First-principles data

alpha-quartz GeO2 (P3121), complex formed by Al at the Ge position and Y at the Ge position, charge 0, atom: Al with 4 O at 1.70 to 1.87 Å, part of the defect | r2SCAN ΔSCF (remark: such values missed their lab check, which had only other elements) | core-level Al 2p binding-energy shift (relative to Al on Ge's site at charge -1) 1.60 eV | initial-state part of the Al 2p shift (relative to Al on Ge's site at charge -1) 1.66 eV | final-state (screening) part of the Al 2p shift (relative to Al on Ge's site at charge -1) -0.06 eV
the gas-phase protolysis WCl5 + PH3 → W(PH2)Cl4 + HCl | PBE0-D3(BJ)//ωB97X-D3(BJ) (remark: the same calculation in ωB97M-V missed its lab check on activation energies; strong spin-orbit coupling is left out) | activation enthalpy at 298 K (from separated reactants, doublet path) 49.9 kJ/mol
amorphous SiO2 with a surface OH density of 4.1 nm⁻², band of the bend of OH bonded to Si (mixed with the motion of the slab's own bonds; Si-O stretch of OH bonded to Si; the 2nd highest in wavenumber of 3 such; one mode per cell) at the reacting site before the step O-H* + SiMe3(NMe2) → O-SiMe2(NMe2)* + CH4, 1.5 nm² per periodic cell | r2SCAN+rVV10 (remark: not checked against measurements; one small patch, and a learned potential made the glass; less sure, as it couples to atoms that were held) | infrared intensity (per cell, field normal to the surface) 62 km/mol
amorphous oxide of In and Ga in the atomic ratio 1:1, Ga atom (bonded to 4 O; to 5 O without the defect; 2.47 Å from the defect) at an O vacancy holding one H (charge -1; as H on metal; the missing O was bonded to 2 In and 2 Ga; nearest metals Ga at 2.3 Å, In at 2.3 Å, Ga at 2.5 Å, In at 2.7 Å and Ga at 2.8 Å) | HSE06 on r2SCAN geometries (remark: such values missed their lab check; a learned potential made the glass; it may ionize in a larger cell; metals trap two of the electrons, and in HSE06 such forms are almost never as stable as charge +1) | quadrupole coupling C_Q of ⁷¹Ga 35.8 MHz
gaseous Co(acac)2, name: bis(acetylacetonato)cobalt | G0W0@ωB97X-D3(BJ)//ωB97X-D3(BJ) (remark: not checked against measurements) | binding energy of occupied level 7 (counted from the highest, with levels of like energy grouped) 10.2 eV | binding energy of occupied level 8 (counted from the highest, with levels of like energy grouped) 10.8 eV | binding energy of occupied level 9 (counted from the highest, with levels of like energy grouped) 10.9 eV | binding energy of occupied level 10 (counted from the highest, with levels of like energy grouped) 10.9 eV | binding energy of occupied level 11 (counted from the highest, with levels of like energy grouped) 11.5 eV | binding energy of occupied level 12 (counted from the highest, with levels of like energy grouped) 11.8 eV
gaseous RuHCl2I(CO)2 | r2SCAN-D4//ωB97X-D3(BJ) | energy of the triplet relative to the singlet 33.5 kJ/mol
monoclinic HfO2 (P21/c), Mg on Hf's site next to S on O's site, charge +2, on the O site with 3 Hf at 2.04 to 2.14 Å, atom: Mg with 5 O at 1.94 to 2.17 Å, 1 S at 2.34 Å and 2 Hf at 2.75 to 2.84 Å, part of the defect | r2SCAN ΔSCF (remark: such values missed their lab check, which had only other elements; the frozen core may make Mg's shifts 10 to 20% too large) | core-level Mg 2p binding-energy shift (relative to Mg on Hf's site at charge -2) 0.04 eV | initial-state part of the Mg 2p shift (relative to Mg on Hf's site at charge -2) 0.45 eV | final-state (screening) part of the Mg 2p shift (relative to Mg on Hf's site at charge -2) -0.41 eV
[VO(SO4)(H2O)4] species in an aqueous medium, octahedral, doublet, ligand bound by 1 sulfuryl O; ligand, in any protonation state: sulfate | B3LYP-D4/C-PCM with 12 explicit outer waters | mean bond length from V to the ligand's sulfuryl O 2.003 Å | mean bond length from V to oxo 1.587 Å | mean bond length from V to water 2.104 Å | number of hydrogen bonds donated to the outer waters 6 | number of hydrogen bonds accepted from the outer waters 6